Calculations on cubic Laves phase TiCo2 with r2SCAN yield a largest local moment of 1.54 μ_B, a volume magnetization μ_0M of 0.64 T and an absolute value of the spin polarization at E_F of 18 %.
With HSE06, we obtain for LiIrTe2 (No. 166) a calculated electronic band gap of 1.0 eV.